When KCoFeO4 in I-4 is calculated with r2SCAN, the atomic volume is 17.2 A^3/atom.